GW (G₀W₀@PBE) predicts that NaSb2NbO6 (P4mm) (at 4 GPa) has a theoretical band-gap energy of 1.22 eV.